Calculated properties

r²SCAN run on fergusonite LuNbO4 in C2/c finished: shear modulus G = 64.9 GPa, Young modulus = 172 GPa, Poisson ratio (ν) = 0.32, theoretical density = 7.75 g cm⁻³, bulk modulus of elasticity = 160 GPa, elastic anisotropy index Aᵁ = 0.90
HSE06 run on Bi3O2(PO4)2 in P-1 finished: highest O on-site moment magnitude within atom-centered spheres = 0.35 μB
r²SCAN run on In3TiZr2 in Cmmm finished: electric field gradient V_zz at Zr = 4.33 ×10²¹ V/m², η_Q(Zr) = 0.15, modulus of the zirconium nuclear quadrupole coupling e²Qq/h = 18.4 MHz, highest Zr NQR frequency = 5.51 MHz, electric field gradient V_zz at Ti = 2.00 ×10²¹ V/m², η_Q(Ti) = 0.35
r²SCAN run on CaF8Y2 in C2/m finished: r2SCAN E_g w/o SOC = 7.84 eV